Relaxed structures from a DFT study of Au on Si's site next to interstitial Si in Si (Fd-3m)

They can include metastable forms and reference structures, such as a clean host or a free molecule. Learned potentials proposed many of the starting structures, and made any amorphous part.

A periodic cell (AuSi256, charge -1), relaxed in r2SCAN:
257
Lattice="-10.8885 10.8885 10.8885 10.8885 -10.8885 10.8885 10.8885 10.8885 -10.8885" pbc="T T T"
Si 8.173 10.879 -8.17
Si 10.818 8.127 -8.097
Si 6.803 9.527 -6.801
Si 12.241 9.512 -6.82
Si 9.529 12.244 -6.808
Si 9.467 6.798 -6.745
Si 13.607 8.164 -5.45
Si 10.891 10.879 -5.451
Si 10.877 5.434 -5.431
Si 8.125 8.163 -5.403
Si 5.442 10.889 -5.444
Si 9.522 4.078 -4.072
Si 6.777 6.804 -4.056
Si 12.246 6.803 -4.085
Si 4.08 9.53 -4.08
Si 9.523 9.527 -4.082
Si 6.804 12.251 -4.082
Si 5.45 2.744 -2.729
Si 10.891 2.721 -2.714
Si 16.332 2.722 -2.721
Si 8.164 5.448 -2.714
Si 13.611 5.445 -2.724
Si 5.426 8.168 -2.705
Si 10.888 8.168 -2.724
Si 2.721 10.892 -2.719
Si 8.165 10.889 -2.721
Si 5.442 13.613 -2.721
Si 2.724 16.337 -2.722
Si 4.094 1.386 -1.373
Si 9.533 1.368 -1.355
Si 14.973 1.359 -1.359
Si 20.413 1.36 -1.356
Si 6.811 4.09 -1.355
Si 12.253 4.086 -1.36
Si 4.073 6.803 -1.352
Si 9.53 6.81 -1.36
Si 1.361 9.529 -1.36
Si 6.802 9.53 -1.359
Si 4.079 12.255 -1.358
Si 6.803 14.97 -1.356
Si 1.352 14.986 -1.345
Si 0.003 0.001 -0.002
Si 10.889 0.001 0.004
Si 5.497 0.054 0.021
Si 2.727 2.731 -0.006
Si 13.612 2.722 0.001
Si 19.051 2.723 -0.002
Si 8.196 2.753 0.004
Si 5.444 5.446 0.004
Si 10.9 5.457 0.001
Si 2.719 8.167 0.002
Si 8.165 8.169 0.001
Si 13.608 8.165 -0.001
Si 0 10.89 -0.001
Si 5.441 10.892 0
Si 2.718 13.617 0.003
Si 8.166 13.608 -0.003
Au 2.495 18.829 0.225
Si 9.526 -1.356 1.365
Si 14.972 -1.361 1.361
Si 4.12 -1.322 1.381
Si 1.367 1.363 1.354
Si 6.858 1.415 1.381
Si 12.251 1.363 1.363
Si 17.697 1.355 1.361
Si -1.361 4.079 1.359
Si 4.087 4.083 1.365
Si 9.547 4.104 1.364
Si 14.973 4.082 1.362
Si 1.365 6.802 1.356
Si 6.806 6.808 1.363
Si 12.254 6.811 1.364
Si 4.082 9.529 1.361
Si 9.525 9.53 1.362
Si 1.358 12.252 1.364
Si 6.798 12.254 1.361
Si 4.066 14.986 1.369
Si -1.348 20.4 1.369
Si 1.171 17.505 1.551
Si 5.444 -2.719 2.718
Si 10.886 -2.72 2.724
Si 16.333 -2.721 2.722
Si 2.724 0.001 2.718
Si 8.171 0.004 2.733
Si 13.611 -0.001 2.722
Si 0.003 2.718 2.719
Si 5.447 2.729 2.733
Si 10.891 2.725 2.725
Si 16.335 2.715 2.718
Si -2.721 5.441 2.719
Si 2.723 5.443 2.724
Si 8.168 5.448 2.725
Si 13.612 5.443 2.724
Si 0.011 8.166 2.71
Si 5.442 8.168 2.722
Si 10.886 8.169 2.724
Si 2.722 10.89 2.722
Si 8.158 10.892 2.718
Si -0.011 13.598 2.733
Si 5.433 13.618 2.719
Si 2.682 16.263 2.792
Si 9.522 -4.081 4.083
Si 14.969 -4.078 4.08
Si 6.803 -1.365 4.085
Si 12.248 -1.359 4.085
Si 4.078 1.36 4.085
Si 9.532 1.362 4.091
Si 14.97 1.359 4.082
Si 1.362 4.079 4.083
Si 6.805 4.089 4.09
Si 12.251 4.084 4.087
Si 17.693 4.076 4.078
Si -1.342 6.803 4.063
Si 4.084 6.805 4.085
Si 9.527 6.808 4.087
Si -4.077 9.521 4.076
Si 1.365 9.526 4.08
Si 6.802 9.527 4.082
Si -1.367 12.238 4.088
Si 4.082 12.249 4.087
Si 9.519 12.25 4.077
Si 1.353 14.912 4.143
Si 6.798 14.975 4.08
Si 4.066 17.686 4.069
Si 10.884 -5.441 5.442
Si 16.324 -5.441 5.445
Si 8.166 -2.719 5.447
Si 13.609 -2.72 5.445
Si 5.442 -0.001 5.442
Si -2.72 2.719 5.442
Si 2.724 2.723 5.447
Si 8.168 2.725 5.448
Si 13.612 2.72 5.444
Si 0.002 5.441 5.442
Si 10.891 5.448 5.449
Si 16.336 5.434 5.438
Si -2.693 8.162 5.414
Si 2.723 8.166 5.445
Si 8.163 8.169 5.444
Si 0.003 10.881 5.445
Si 5.444 10.888 5.445
Si 10.877 10.893 5.438
Si -2.725 13.609 5.446
Si 5.433 16.337 5.437
Si 10.892 0.003 5.451
Si 5.446 5.449 5.451
Si 2.718 13.57 5.485
Si 9.519 -6.799 6.805
Si 14.964 -6.798 6.799
Si 6.798 -4.083 6.801
Si 12.247 -4.081 6.804
Si 4.079 -1.364 6.801
Si 9.528 -1.362 6.807
Si 1.36 1.355 6.801
Si 6.804 1.361 6.804
Si 12.249 1.366 6.812
Si -1.356 4.076 6.805
Si 4.082 4.085 6.807
Si 9.529 4.086 6.811
Si 14.966 4.081 6.807
Si -4.031 6.785 6.752
Si 1.362 6.804 6.804
Si 6.809 6.806 6.812
Si 12.256 6.813 6.804
Si -1.355 9.521 6.799
Si 4.084 9.525 6.808
Si 9.525 9.523 6.807
Si -4.084 12.25 6.805
Si 1.358 12.222 6.833
Si 6.805 12.249 6.806
Si 4.082 14.968 6.806
Si -5.392 8.146 8.113
Si 10.877 -8.16 8.163
Si 8.158 -5.44 8.164
Si 13.605 -5.443 8.166
Si 5.441 -2.722 8.163
Si 10.888 -2.721 8.168
Si 2.721 -0.002 8.163
Si 8.165 -0.001 8.166
Si 0.003 2.716 8.164
Si 5.442 2.722 8.166
Si 10.891 2.73 8.177
Si -2.717 5.434 8.163
Si 2.722 5.445 8.168
Si 8.173 5.448 8.176
Si 0 8.162 8.166
Si 5.447 8.167 8.169
Si 10.892 8.169 8.166
Si -2.702 10.895 8.16
Si 2.723 10.872 8.183
Si 8.167 10.888 8.167
Si 6.802 -6.804 9.528
Si 12.245 -6.805 9.523
Si 4.082 -4.082 9.526
Si 9.525 -4.084 9.526
Si 1.361 -1.361 9.526
Si 6.802 -1.363 9.525
Si -1.361 1.359 9.528
Si 4.08 1.359 9.525
Si 9.523 1.36 9.528
Si 1.359 4.082 9.525
Si 6.803 4.08 9.528
Si -6.768 6.786 9.489
Si -1.362 6.802 9.523
Si 4.083 6.806 9.528
Si 9.541 6.798 9.544
Si -4.06 9.54 9.516
Si 1.358 9.519 9.536
Si 6.809 9.525 9.53
Si -7.054 9.28 9.776
Si 5.442 -5.443 10.888
Si 10.886 -5.446 10.886
Si 8.165 -2.722 10.886
Si 0 -0.001 10.888
Si 5.426 -0.017 10.887
Si 2.721 2.722 10.886
Si 8.124 2.681 10.892
Si -5.445 5.449 10.886
Si -0.003 5.443 10.886
Si 5.445 5.445 10.887
Si 10.818 5.375 10.928
Si -2.714 8.172 10.883
Si 2.722 8.165 10.89
Si 8.172 8.164 10.892
Si 5.447 10.886 10.888
Si 6.806 -4.085 12.248
Si 9.529 -1.362 12.245
Si 1.358 1.363 12.247
Si -1.366 4.084 12.248
Si 4.081 4.087 12.245
Si -4.083 6.813 12.243
Si 1.357 6.811 12.245
Si 4.073 -1.37 12.252
Si 6.777 1.334 12.251
Si 9.467 4.024 12.257
Si 6.806 6.803 12.252
Si 5.444 -2.726 13.609
Si 2.717 0.001 13.609
Si 8.164 -0.007 13.607
Si -0.004 2.725 13.607
Si 5.436 2.721 13.607
Si -2.728 5.448 13.607
Si 8.153 5.434 13.621
Si 2.72 5.457 13.598
Si 4.087 -4.087 14.972
Si 1.356 -1.356 14.972
Si 4.076 1.368 14.965
Si 1.357 4.104 14.951
Si 6.793 4.078 14.977
Si 2.727 -2.716 16.324
Si 5.45 0.007 16.311
Si -2.727 2.725 16.33
Si 2.717 2.753 16.302
Si 1.34 1.415 17.64
Si 4.094 -1.349 17.67
Si 2.7 0.054 19.001
Si 1.34 -1.322 20.378
